Relaxed structures from a DFT study of these cases:
- solid Ga(C19H36N3)Cl2 (C19H36N3 has SMILES CC(C)N(C(=NC1CCCCC1)[N-]C1CCCCC1)C(C)C); molecular crystal, hypothetical packing copied from the Al analogue
- gaseous Ga(C19H36N3)Cl2 (C19H36N3 has SMILES CC(C)N(C(=NC1CCCCC1)[N-]C1CCCCC1)C(C)C); hypothetical packing copied from the Al analogue

They can include metastable forms, forms that only their symmetry keeps from distorting, and reference structures, such as a clean host or a free molecule. Many lattices were held, and may come from another functional.

The crystal (Ga(C19H36N3)Cl2), relaxed in rev-vdW-DF2 with the lattice free:
{"group": "C2/c", "cell": {"a": 18.609, "b": 10.205, "c": 11.749, "beta": 92.31}, "sites": [["C", "4e", 0, 0.4083, 0.25], ["C", "8f", 0.0173, 0.2063, 0.3594], ["C", "8f", 0.0472, 0.1326, 0.0952], ["C", "8f", 0.0842, 0.1185, 0.359], ["C", "8f", 0.1138, 0.4592, 0.3662], ["C", "8f", 0.1389, 0.427, 0.9429], ["C", "8f", 0.165, 0.4393, 0.2685], ["C", "8f", 0.2165, 0.448, 0.9877], ["C", "8f", 0.2325, 0.0303, 0.1096], ["C", "8f", 0.2422, 0.4163, 0.3142], ["Cl", "8f", 0.076, 0.2358, 0.6602], ["Ga", "4e", 0, 0.3582, 0.75], ["H", "8f", 0.0279, 0.2861, 0.4205], ["H", "8f", 0.0354, 0.1106, 0.0045], ["H", "8f", 0.0577, 0.0394, 0.1395], ["H", "8f", 0.0731, 0.0244, 0.316], ["H", "8f", 0.0961, 0.1932, 0.101], ["H", "8f", 0.1011, 0.0969, 0.4479], ["H", "8f", 0.1018, 0.4178, 0.0136], ["H", "8f", 0.1157, 0.3704, 0.4203], ["H", "8f", 0.1295, 0.1662, 0.318], ["H", "8f", 0.1355, 0.3346, 0.8933], ["H", "8f", 0.1462, 0.3567, 0.2145], ["H", "8f", 0.1629, 0.472, 0.7144], ["H", "8f", 0.1776, 0.0119, 0.075], ["H", "8f", 0.2187, 0.4651, 0.5442], ["H", "8f", 0.2213, 0.0969, 0.7567], ["H", "8f", 0.2302, 0.1207, 0.1618], ["H", "8f", 0.2344, 0.3637, 0.0406], ["H", "8f", 0.2448, 0.3242, 0.3642], ["N", "4e", 0, 0.2751, 0.25], ["N", "8f", 0.0397, 0.4854, 0.3241]]}

A free molecule (19 C, 2 Cl, 1 Ga, 36 H and 3 N atoms), relaxed in rev-vdW-DF2:
61
pbc="F F F"
H -1.446 -3.614 1.554
H 0.325 -3.646 1.529
H -0.58 -3.359 0.017
H -1.352 -1.826 3.395
H 0.421 -1.851 3.356
H -0.457 -0.314 3.124
H 3.647 -1.116 1.739
H 2.276 -0.286 2.521
H 2.335 -2.07 2.45
H 3.3 -2.36 -0.481
H 1.977 -3.302 0.232
H 1.702 -2.362 -1.26
H -3.117 -1.421 -4.535
H -3.786 -3.031 -4.217
H 1.373 5.167 1.927
H 2.875 4.99 2.853
H -4.304 -2.392 -1.87
H -5.053 -1.237 -2.981
H -2.002 -3.476 -2.539
H -1.27 -3.031 -4.089
H 3.805 3.464 1.123
H 3.308 4.987 0.37
H 2.427 2.562 3.175
H 1.048 3.509 3.756
H -3.921 -0.056 -1.063
H -3.19 0.38 -2.621
H -0.154 -1.826 -2.187
H -0.936 -0.679 -3.291
H 2.549 3.005 -0.99
H 1.172 3.957 -0.398
H 0.281 1.553 2.377
H -0.184 3.086 1.615
H -1.547 -1.251 1.092
H 2.253 -0.267 -0.035
H -2.137 -1.725 -0.677
H 2.279 1.42 0.889
Cl -0.66 2.249 -3.564
Cl -2.095 3.673 -0.559
N 0.396 -0.852 0.593
N -1.304 0.224 -0.759
N 0.56 1.374 -0.353
C -0.558 -3.152 1.096
C -0.467 -1.392 2.904
C 2.557 -1.146 1.896
C 2.216 -2.366 -0.288
C -3.251 -2.188 -3.75
C 2.192 4.463 2.166
C -4.081 -1.597 -2.607
C -1.874 -2.64 -3.253
C 2.923 4.086 0.874
C 1.602 3.224 2.846
C -3.337 -0.455 -1.909
C -1.133 -1.489 -2.565
C 2.009 3.308 -0.077
C 0.682 2.458 1.89
C -0.568 -1.65 1.392
C 1.856 -1.118 0.535
C -1.963 -0.911 -1.408
C 1.426 2.066 0.604
C -0.094 0.203 -0.141
Ga -0.952 2.045 -1.424
